At the PBEsol level, S4 Sn1 Sr2 (Ama2, #40) (+1% uniaxial strain along [100]) shows a hole eff. mass (directional harmonic avg.) of 1.312 m_0, a strain-induced change in total energy of 0.287 meV atom⁻¹ and a σ (uniaxial, tension positive) of 0.380 GPa.
At the PBEsol level, Co2 Fe3 Ni7 (Pmm2, #25) (+1.2% biaxial strain in the (001) plane) shows a DOS within ~0.4 eV of EF of 0.842 states/eV per atom, a spin polarization near the Fermi level of -52.09 %, a largest single-site spin moment (m_max) of 2.837 μ_B, a strain-induced change in total energy of 2.463 meV atom⁻¹ and a mean in-plane stress (negative in compression) of 3.208 GPa.